First-principles data

## cubic AlPt (P2_13, cubic), free-standing 1.22 nm thick (100) film, 10-atomic-layer slab, both sides Al/Pt-terminated and cleaved 0.92 Å above the next Al/Pt plane, top side covered by an ordered O overlayer (4.2 atoms nm⁻²), at 300 K, current parallel to the more conductive in-plane <100> axis
RPBE on rescaled r²SCAN geometries results
remark: not checked against measurements
ballistic conductance per unit width: 4.00 G₀/nm
specific ballistic conductance Gb/A: 0.251 ×10¹⁵ S/m²
Sharvin conductance per unit area relative to the bulk value: 1.08
bulk-normalized conductivity (CRTA, same τ as bulk): 0.778
ballistic conductance relative to the clean film along the same crystal direction: 0.766

## fluorinated monoclinic HfO2(001), with 7.6 bridging F per nm², surface Hf atom (bonded to 4 O and 2 F, and to Cl of the adsorbate; 1.1 Å below the adsorbate-free surface's top heavy atom) beside intact adsorbed Cl2, coverage 0.95 per nm²
r²SCAN ΔSCF on r²SCAN+rVV10 geometries results
remark: its lab check passed, but had no case like this; one of several forms of this termination; the surface is metastable, as it has a lower form; its calibration, in a metal, may not carry over; less sure for a transition metal in a compound
EB(Hf 4f7/2) (adsorbate-free surface E_vac = 0, calibrated to one experimental line): 22.70 eV

## attack of acetic acid on the Si-N bond of the silicon nitride model cluster Si(NHSiH3)2F-NHSiH3 in aqueous solution, cleaving that bond, associative attack at 1 molar etchant, with 3 more water molecules included explicitly
ωB97M-V/SMD//B3LYP-D4 results
remark: this method missed its lab check; ωB97M-V's Si-N barriers are far below those from measured etch rates
ΔG‡ at 25 °C (maximum rise in G from the reactants or any prior minimum): 54.3 kJ/mol
log10 of the per-bond transition state theory rate in s⁻¹ at 25 °C in 1 M etchant: 3.3
dilute-limit log k at 25 °C (k = second-order Eyring rate constant per bond in M⁻¹ s⁻¹): 3.3

## the reaction SiH3CH3* → SiH2CH3* + H* on Si-terminated Mo3Si(110) precovered with 3.7 PF3 per nm², 1.35 nm² cell
harmonic transition-state theory on rev-vdW-DF2 results
remark: this method missed its lab check on clean surfaces' barriers; the saddle has no imaginary mode on a rigid slab; the layer rearranges into a higher form than its reference, and a lower one may exist
log10 of the probability of reaction per impinging gas molecule at 300 °C, provided the layer does not block it: 0.0

## bare θ-TaN(0001), ending in Ta, C atom (in C2H5O; bonded to 2 H, O and C) of reacted EtOH (split into C2H5O (on Ta) and H (on Ta)), surface coverage 1.12 nm⁻²
r²SCAN ΔSCF on r²SCAN+rVV10 geometries results
remark: not checked against measurements; the surface is metastable, as it has a lower form; other products may be lower
core-level C 1s binding-energy shift (relative to C bonded to 2 H, O and C in gaseous EtOH, after adding the adsorbate-free surface's work function): -0.69 eV
initial-state part of the C 1s shift (relative to C bonded to 2 H, O and C in gaseous EtOH, after adding the adsorbate-free surface's work function): 1.93 eV
final-state (screening) part of the C 1s shift (relative to C bonded to 2 H, O and C in gaseous EtOH, after adding the adsorbate-free surface's work function): -2.62 eV

## reaction Mo(PF3)6(g) + 12 (CH3)3CNH2(g) → Mo(s) + 12 CH3C(CH2)CH3(g) + 6 N2(g) + 6 PH3(g) + 18 HF(g)
rev-vdW-DF2 results
remark: this method missed its lab check, putting depositions too far uphill
free energy of reaction, ΔGr, at 300 °C and a partial pressure of 1 bar for each gas: 0.26 eV

## Al/Au(111) (single adatom, 1.5% biaxial tensile strain)
transition-state theory on RPBE with r²SCAN+rVV10's prefactor results
remark: not checked against measurements; the adatom is metastable, as it's lower once it enters or rearranges the surface; only a scale, as the barrier is under 3 kT
single-path hopping rate in the most favorable direction at 100 °C: 3.2e+11 s⁻¹
single-path hopping rate in the most favorable direction at 250 °C: 7.1e+11 s⁻¹
single-path hopping rate in the most favorable direction at 400 °C: 1.1e+12 s⁻¹

## amorphous In-Zn-O with In:Zn = 2:1, Zn atom (bonded to 4 O; 3.34 Å from the defect) at an O vacancy holding one H (charge -1; as H on metal; the missing O was bonded to 2 In and 2 Zn; nearest metals Zn at 1.8 Å, In at 1.8 Å, Zn at 2.3 Å, In at 2.3 Å and Zn at 3.3 Å)
HSE06 on r²SCAN geometries results
remark: such values missed their lab check; a learned potential made the glass; the structure isn't a minimum in HSE06; it may ionize in a larger cell; metals trap two of the electrons, and in HSE06 such forms are almost never as stable as charge +1; the sign means little, as η is near 1
⁶⁷Zn NMR quadrupolar coupling parameter C_Q: 22.4 MHz

## H-passivated Ge(001)-(2×1), reaction H* + H* → H2(g) (recombinative desorption) at facing atoms of two dimer rows (Ge-H and Sn-H), 2.56 nm² surface cell
transition-state theory on RPBE//r²SCAN+rVV10 results
remark: r2SCAN+rVV10 missed its lab check on barriers
log10(k/s⁻¹) at 300 °C: 1.8
log10(k/s⁻¹) at 400 °C: 3.5
log10(k/s⁻¹) at 500 °C: 4.8

## surface reaction SiH3N(C(CH3)(NCH(CH3)2))(CH(CH3)2)(ads) → iPr-amd(ads) + SiH3(ads) on the Co/Si termination of CoSi(100), iPr-amd: N,N'-diisopropylacetamidinate
optB88-vdW//rev-vdW-DF2 results
remark: the same calculation in rev-vdW-DF2 missed its lab check; a lower, chelated state may have been missed; a lower path, on which other bonds change too, may exist; it probably has a faster way to split
forward activation barrier from the adsorbed reactant: 1.65 eV

## ordered Hf0.5Zr0.5O2 (Pc, monoclinic), Mn-on-Hf substitution (Mn_Hf), polar orthorhombic phase, Hf and Zr in alternate (001) planes, charge -2, spin 5/2, about C1 symmetry, nucleus: O with 2 Zr at 2.07 to 2.20 Å, 1 Hf at 2.15 Å and 1 Mn at 2.34 Å, 2.34 Å from the atom with the most spin
HSE06 hybrid DFT results
integrated p spin density inside the atomic PAW sphere: 0.015 electrons

## amorphous Ga-Zn oxide (Ga:Zn = 2:1), O atom (bonded to 3 Ga at 1.83 to 1.94 Å), defect-free, quenched sample 6
r²SCAN with semicore states results
remark: such values missed their lab check; a learned potential made the glass
C_Q (e²qQ/h) of ¹⁷O: 6.28 MHz

## NH3 adsorbate on Ir(211) precovered with acetylacetonate (acac) at an areal density of 1.6 nm⁻², 1.82 nm² cell, acac: acetylacetonate
optB88-vdW//rev-vdW-DF2 results
remark: the same calculation in rev-vdW-DF2 missed its lab check on clean surfaces; the layer rearranges into a lower form than its reference; the search may have missed a lower arrangement of the layer
ΔE_ads (negative for stable adsorption): -1.45 eV

## cubic yttrium oxide (Ia-3, cubic), defect pair of a Si-on-Y substitution and an O monovacancy (Si_Y–V_O), charge +1, on the Y site with 6 O at 2.25 to 2.33 Å, atom: O with 1 Si at 1.73 Å and 3 Y at 2.37 to 2.51 Å, 1.7 Å from the defect
PBEsol ΔSCF on r²SCAN geometries results
remark: such values missed their lab check
O 1s binding energy shift with respect to the pristine bulk: 0.89 eV

## amorphous In-Ga oxide (In:Ga = 2:1), In atom (neighbours O at 2.05, 2.07, 2.25, 2.33, 2.42 and 2.45 Å; nearest metal Ga at 3.09 Å; 3.94 Å from the defect) at an O vacancy (charge +1; the missing O was bonded to 2 In and 1 Ga; nearest metals Ga at 1.8 Å, In at 2.1 Å, In at 2.3 Å, In at 3.2 Å and Ga at 3.3 Å)
HSE06 on r²SCAN geometries results
remark: a learned potential made the glass; the structure isn't a minimum in HSE06; it may ionize in a larger cell; this form is never the stable one in HSE06
site-projected s spin magnetisation (PAW sphere): 0.006 electrons
p component of the local spin magnetization in the PAW sphere: 0.000 electrons
d-orbital spin population in the atom's PAW sphere: 0.000 electrons

## the gas-phase abstraction MoO2F2 + SiCl3 → MoO2F + SiCl3F
CCSD(T)//ωB97X-D3(BJ) results
remark: the same calculation in ωB97M-V missed its lab check on transition metals' reaction enthalpies
enthalpy change from reactants to products at 298 K: -107.4 kJ/mol

## gaseous SiF3(SH), name: trifluoro(sulfanyl)silane
G0W0@ωB97X-D3(BJ)//ωB97X-D3(BJ) results
binding energy of occupied level 1 counted down from the HOMO, degenerate levels counted once: 11.2 eV
binding energy of occupied level 2 counted down from the HOMO, degenerate levels counted once: 13.3 eV
binding energy of occupied level 3 counted down from the HOMO, degenerate levels counted once: 15.3 eV
binding energy of occupied level 4 counted down from the HOMO, degenerate levels counted once: 15.9 eV
binding energy of occupied level 5 counted down from the HOMO, degenerate levels counted once: 16.3 eV
binding energy of occupied level 6 counted down from the HOMO, degenerate levels counted once: 16.5 eV

## decomposition of SiBrI3* into SiI3* and Br* over Si/Ti-terminated TiSi2(131) in the C54 phase (lattice constants ordered a < b < c)
harmonic transition-state theory on r²SCAN+rVV10//rev-vdW-DF2 results
remark: the same calculation in rev-vdW-DF2 missed its lab check on barriers; it probably has a faster way to split; only an estimate, as no saddle converged; a reactant or product has no intact minimum
log₁₀(k_−1/s⁻¹), reverse step, per site with θ = 1 for each reacting adsorbate, T = 300 °C: -0.9

## hydroxylated α-Al2O3(0001) surface with 15.3 bridging OH groups per nm², band of the symmetric Mo-F stretch of F bonded to Mo (one mode per cell) at the reacting site after the step O-MoF5* + H2O → O-MoF4(OH)* + HF (earlier: MoF6 binds at O-H and loses F as HF), cell area 1.4 nm²
rev-vdW-DF2 results
remark: not checked against measurements; the product may have lower forms; less sure, as it couples to atoms that were held
IR band intensity per simulation cell (electric field along the surface normal): 52 km/mol

## cubic ordered AlSb0.75As0.25 (P-43m, cubic), Gd-on-Al substitution (Gd_Al), ordered alloy, under the most favorable growth conditions for the defect, Δμ_Gd = -2.43 eV and Δμ_Al = 0 eV relative to the elemental phases
r²SCAN+rVV10 with HSE06 band edges results
remark: the defect may not keep this charge in a larger cell; the guest's 4f shell is frozen; not checked against measurements
defect formation energy at the valence band maximum (q = +2): 3.01 eV
defect formation energy at the valence band maximum (q = -1): 4.09 eV

## pristine (-111) facet of m-ZrO2, Zr atom (bonded to 3 N, H and 5 C, and to O of the surface) of intact adsorbed ZrCp(NMe2)3, surface coverage 0.75 nm⁻²
HSE06 ΔSCF on r²SCAN+rVV10 geometries results
remark: its lab check passed, but had no case like this; less sure for a transition metal in a compound
XPS chemical shift of Zr 3d5/2 from the substrate component: 0.08 eV

## amorphous In-Ga-Zn oxide (In:Ga:Zn = 1:4:1), O atom (bonded to 3 Ga; 2.97 Å from the defect) at interstitial H (charge +1; as a hydroxyl; nearest metals Zn at 2.4 Å, Ga at 2.6 Å, In at 2.7 Å, Ga at 2.9 Å and Ga at 3.3 Å)
r2SCAN meta-GGA results
remark: not checked against measurements; a learned potential made the glass; without the cell's charged background, about 0.2 eV higher per unit of positive charge; with the core hole its sign may differ
ΔEB(O 1s, initial state) with respect to the pristine-film O average: 0.04 eV
O 1s BE shift (initial state only, same atom, defective minus pristine): 0.34 eV

## orthorhombic NiSi (nickel monosilicide) (Pnma, orthorhombic), randomly placed Sb atoms on Si sites, 6% of Si sites, equivalent to 3.1 per 100 total lattice sites, no thermal vibrations, isotropic average
LDA + Kubo-Greenwood on PBEsol geometries results
remark: over 15% unsure, as the sampled cells differ; the extrapolation to zero broadening is over 20% unsure
electrical resistivity in the T → 0 limit: 7.5 μΩ cm
ρ_res/c (c = defect concentration): 2.4 μΩ cm per % of sites

## reaction Ni(CH2CHCH2)(Cp)* → Ni(CH2CHCH2)* + (Cp)* on Ni-terminated δ-Ni2Si(100) (axes b < a < c) precovered with 13.4 Si per nm², surface cell area 1.05 nm²
r²SCAN+rVV10//rev-vdW-DF2 results
remark: the same calculation in rev-vdW-DF2 missed its lab check on clean surfaces' barriers; DFT didn't follow the whole path; it binds differently on the clean surface
transition-state energy relative to that on the clean surface, both referenced to the gas phase: 1.24 eV